{"compound": "In3AuSr2", "space_group": "No. 8", "method": "r²SCAN", "first-neighbor distance r(Au–In) [Å]": 2.82, "shortest In–In bond length [Å]": 2.93, "first-neighbor distance r(Sr–In) [Å]": 3.36, "first-neighbor distance r(Sr–Au) [Å]": 3.39}